Simulation summary

| formula | method | remark | adatom adsorption energy, E_ads = E(slab+atom) − E(slab) − E(atom) [eV] |
|---|---|---|---|
| single Ag atom adsorbed on the W(110) surface at a biaxial tensile strain of 1.5% | r²SCAN+rVV10 | this method missed its lab check on metal adatoms | -3.199 |